crystal & space group & theory & result \\
\hline
Sr2Mn2OSe2F2 & I4/mmm & DFT-r2SCAN & shear modulus μ 37.7 GPa; Young's modulus E 95.6 GPa; Poisson's ratio (μ) 0.27; crystal density 5.11 g cm⁻³; modulus of hydrostatic compression 65.3 GPa; universal anisotropy factor AU 0.41 \\
VNi5Zn2 & I4/mmm & DFT-r2SCAN & interband part of Im ε(ω) at a photon energy of 3 eV 13; interband part of Im ε(ω) at a photon energy of 5 eV 6.2 \\
La2MgPt2 & P4/mbm & DFT-r2SCAN & intraband plasma frequency 3.64 eV; square root of the mean-square Fermi velocity 4.38 ×10⁵ m/s; bulk resistivity × electron mean free path 17.1 ×10⁻¹⁶ Ω m² \\
AgBiPdSe3 & P212121 & r²SCAN+rVV10 & conduction-band density-of-states effective mass 0.72 m_e; 300 K effective density of conduction-band states NC 1.5e+19 cm^-3; energy difference between the first and second conduction bands 0.34 eV; mh* 1.2 m_e; DOS effective mass m*_DOS (holes) 3.8 m_e; effective density of states in the valence band at room temperature 1.9e+20 cm^-3 \\